{"compound": "zirconium digermanide", "space_group": "Cmcm", "system": "(0 0 1) facet, 9.4 Å film", "method": "PBE", "remark": "doubtful: it includes the strain energy of another functional's geometry", "E_surf [J m⁻²]": 1.15}
{"compound": "murashkoite (iron(III) phosphide)", "system": "(1 0 0) facet, 7.6 Å film", "method": "PBEsol", "remark": "not the ground state", "E_surf [J m⁻²]": 2.93}
{"compound": "potassium fluoride", "space_group": "Fm-3m", "system": "(0 0 1) facet, 5.3 Å film", "method": "PBE+D4", "remark": "doubtful: it includes the strain energy of another functional's geometry", "E_surf [J m⁻²]": 0.22}
{"compound": "NiZnGa4", "space_group": "C2/m", "system": "(1 0 0) facet, 6.7 Å film", "method": "PBEsol", "E_surf [J m⁻²]": 0.94}
{"compound": "α-quartz GeO2", "space_group": "P3121", "system": "(0001) surface, 9.5 Å film", "method": "PBEsol+SOC", "E_surf [J m⁻²]": 0.62}
{"compound": "dizirconium silicide", "space_group": "I4/mcm", "system": "(1 0 1) facet, 8.2 Å film", "method": "PBEsol", "E_surf [J m⁻²]": 2.21}
{"compound": "Mg3Cd", "space_group": "P63/mmc", "system": "(10-11) surface, 3.7 Å film", "method": "LDA", "E_surf [J m⁻²]": 0.88}
{"compound": "magnesium silicon nitride", "space_group": "R3m", "system": "(11-20) facet, 7.7 Å film", "method": "SevenNet-0 (machine-learned potential)", "E_surf [J m⁻²]": 0.99}
{"compound": "LiCd", "space_group": "Fd-3m", "system": "(311) surface, 7.8 Å film", "method": "PET-OMAD-S (machine-learned potential)", "E_surf [J m⁻²]": 0.80}
{"compound": "rock-salt zirconium(III) nitride", "system": "(1 1 0) facet, 11.4 Å film", "method": "WC", "remark": "doubtful: it includes the strain energy of another functional's geometry", "E_surf [J m⁻²]": 2.84}
{"compound": "marcasite-type RuSb2", "space_group": "Pnnm", "system": "(100) surface, 6.0 Å film", "method": "PET-OMAD-S (machine-learned potential)", "E_surf [J m⁻²]": 1.75}
{"compound": "Sc3Al", "space_group": "P63/mmc", "system": "(0001) surface, 9.9 Å film", "method": "r2SCAN", "E_surf [J m⁻²]": 1.36}